Computed values

We ran PBE on a sheet of NbOBrI (+1.5% biaxial strain in its plane) and found that its electron effective mass m* is 0.73 mₑ. We ran mBJ on AlScYN$_{3}$ in Amm2 and found that its electron effective mass m* is 0.44 mₑ. When an ultrathin sheet of Sn$_{3}$TiS$_{8}$ is calculated with WC, the electron effective mass m* is 0.39 mₑ. When Y$_{2}$GeSiO$_{7}$ in Cm is calculated with r2SCAN+rVV10, the electron effective mass m* is 0.48 mₑ. We ran PBEsol on gallium orthoniobate in Pmc2$_{1}$ ([100]–[010] shear strain: +0.75%) (remark: doubtful) and found that its electron effective mass m* is 2.38 mₑ. When InGaO$_{3}$ in R3m is calculated with RPBE (remark: doubtful: it relaxed to a cell whose proportions differ from the given one's by over 8%), the electron effective mass m* is 0.14 mₑ. We ran PBEsol on CuLaSTe in P2$_{1}$/c (under biaxial strain of -1.5% in the (010) plane) (remark: doubtful: the gap is so narrow that the bands may be inverted) and found that its electron effective mass m* is 0.24 mₑ. When InScO3 in P3m1 is calculated with PBE+D3(BJ), the electron effective mass m* is 0.29 mₑ.